ordered FrZn₀.₅Cd₀.₅Sb₀.₂₅As₀.₇₅ (Imm2) by PBEsol -> density 6.387 g/cm³, mean distance to the closest neighbouring atom 3.003 Å, unit-cell parameter a 4.493 Å, lattice constant b 23.63 Å, c 7.806 Å, average distance between As and its 3 nearest neighbours 2.573 Å
LaScVAsO8 (I-4m2) by HSE06 -> density 4.523 g/cm³, mean distance to the closest neighbouring atom 1.802 Å, unit-cell parameter a 7.143 Å, c 6.300 Å, average distance between Sc and its 8 nearest neighbours 2.312 Å, average distance between La and its 8 nearest neighbours 2.446 Å
RuSrBa₂O₅ (Immm) by PBEsol -> density 6.441 g/cm³, mean distance to the closest neighbouring atom 2.226 Å, unit-cell parameter a 3.755 Å, lattice constant b 6.003 Å, c 12.43 Å, average distance between Ba and its 7 nearest neighbours 2.654 Å
Y2ScTi3Pt3 (Amm2) by r2SCAN -> density 8.802 g/cm³, mean distance to the closest neighbouring atom 2.651 Å, unit-cell parameter a 4.563 Å, lattice constant b 11.47 Å, c 6.859 Å, average distance between Sc and its 15 nearest neighbours 3.227 Å
CuFeSb₂Te₂ (Pmc2₁) by PBEsol (remark: not the ground state) -> density 6.192 g/cm³, mean distance to the closest neighbouring atom 2.493 Å, unit-cell parameter a 4.235 Å, lattice constant b 6.059 Å, c 12.92 Å, average distance between Cu and its 4 nearest neighbours 2.525 Å
CsK2Li3Se3O12 (Imm2) by HSE06 -> density 2.786 g/cm³, mean distance to the closest neighbouring atom 1.866 Å, unit-cell parameter a 5.752 Å, lattice constant b 17.18 Å, c 7.969 Å, average distance between Cs and its 16 nearest neighbours 3.415 Å
Ag₃CuGe₂S₆ (P1) by r2SCAN -> density 4.761 g/cm³, mean distance to the closest neighbouring atom 2.292 Å, unit-cell parameter a 6.742 Å, lattice constant b 6.818 Å, c 6.861 Å, average distance between Cu and its 4 nearest neighbours 2.294 Å
VTiNb₂S₂O₆ (Amm2) by r2SCAN -> density 4.797 g/cm³, mean distance to the closest neighbouring atom 2.044 Å, unit-cell parameter a 6.111 Å, lattice constant b 6.495 Å, c 7.756 Å, average distance between O and its 3 nearest neighbours 2.032 Å
ordered CaY₂Al₀.₅Ga₀.₅O (I4/mmm) by r2SCAN -> density 4.462 g/cm³, mean distance to the closest neighbouring atom 2.551 Å, unit-cell parameter a 6.691 Å, c 9.383 Å, average distance between Al and its 12 nearest neighbours 3.336 Å, average distance between Ga and its 12 nearest neighbours 3.336 Å
HfY₄C₄N (I4/m) by r2SCAN -> density 6.519 g/cm³, mean distance to the closest neighbouring atom 2.350 Å, unit-cell parameter a 7.808 Å, c 4.982 Å, average distance between N and its 6 nearest neighbours 2.431 Å, average distance between C and its 6 nearest neighbours 2.492 Å
ordered Al₁.₅Ga₀.₅TiO₅ (Cm) by r2SCAN -> density 4.052 g/cm³, mean distance to the closest neighbouring atom 1.861 Å, unit-cell parameter a 9.468 Å, lattice constant b 3.608 Å, c 9.751 Å, conventional unit cell angle β 90.49 °
Ba2CaB2Se6 (C2/m) by HSE06 -> density 4.401 g/cm³, mean distance to the closest neighbouring atom 2.293 Å, unit-cell parameter a 12.03 Å, lattice constant b 6.884 Å, c 8.415 Å, conventional unit cell angle β 118.7 °
LaYZn4Ga4 (Cmmm) by r2SCAN -> density 6.815 g/cm³, mean distance to the closest neighbouring atom 2.622 Å, unit-cell parameter a 5.921 Å, lattice constant b 10.66 Å, c 5.930 Å, average distance between Y and its 16 nearest neighbours 3.291 Å
ScBi3Se4TeS (Cm) by r2SCAN+rVV10 -> density 6.683 g/cm³, mean distance to the closest neighbouring atom 2.779 Å, unit-cell parameter a 19.64 Å, lattice constant b 4.096 Å, c 7.139 Å, conventional unit cell angle β 96.87 °
BaSrZrTaO6 (F-43m) by r2SCAN -> density 7.041 g/cm³, mean distance to the closest neighbouring atom 2.202 Å, unit-cell parameter a 8.240 Å, average distance between Ba and its 12 nearest neighbours 2.914 Å, average distance between Sr and its 12 nearest neighbours 2.914 Å
Sn₂GeC (C2/m) by r2SCAN -> density 6.095 g/cm³, mean distance to the closest neighbouring atom 2.125 Å, unit-cell parameter a 13.14 Å, lattice constant b 3.902 Å, c 6.914 Å, conventional unit cell angle β 98.25 °
Ni₂PtMn₂Pd₂ (Amm2) by PBEsol (remark: not the ground state) -> density 11.45 g/cm³, mean distance to the closest neighbouring atom 2.563 Å, unit-cell parameter a 3.842 Å, lattice constant b 3.783 Å, c 25.34 Å, average distance between Pt and its 12 nearest neighbours 2.736 Å
Co5NiPt2 (Amm2) by r2SCAN -> density 12.75 g/cm³, mean distance to the closest neighbouring atom 2.477 Å, average distance between Pt and its 12 nearest neighbours 2.611 Å, average distance between Ni and its 12 nearest neighbours 2.541 Å
SnSr₂SbP (Cm) by HSE06 -> density 4.750 g/cm³, mean distance to the closest neighbouring atom 2.899 Å, unit-cell parameter a 21.24 Å, lattice constant b 4.236 Å, c 6.943 Å, conventional unit cell angle β 90.90 °
ordered Hf₀.₂₅Ti₀.₅Zr₀.₂₅O₂ (I4̄) by r2SCAN -> density 6.391 g/cm³, mean distance to the closest neighbouring atom 1.894 Å, unit-cell parameter a 4.953 Å, c 10.45 Å, average distance between Hf and its 4 nearest neighbours 2.132 Å, average distance between Ti and its 4 nearest neighbours 1.845 Å
MoAl3Cu2 (Imm2) by PBEsol -> density 6.131 g/cm³, mean distance to the closest neighbouring atom 2.473 Å, unit-cell parameter a 4.030 Å, lattice constant b 7.762 Å, c 5.264 Å, average distance between Al and its 12 nearest neighbours 2.744 Å
V₁₆ON (Cmmm) by r2SCAN -> density 6.296 g/cm³, mean distance to the closest neighbouring atom 2.197 Å, unit-cell parameter a 12.22 Å, lattice constant b 12.34 Å, c 2.956 Å, average distance between O and its 6 nearest neighbours 2.025 Å
PtNi₃Co₂Si₆ (Pm) by r2SCAN -> density 7.730 g/cm³, mean distance to the closest neighbouring atom 2.328 Å, unit-cell parameter a 5.653 Å, lattice constant b 3.250 Å, c 7.715 Å, conventional unit cell angle β 94.81 °
Mo₁₃Ta₃ (Pm3̄m) by r2SCAN -> density 11.62 g/cm³, mean distance to the closest neighbouring atom 2.740 Å, unit-cell parameter a 6.347 Å, average distance between Ta and its 8 nearest neighbours 2.754 Å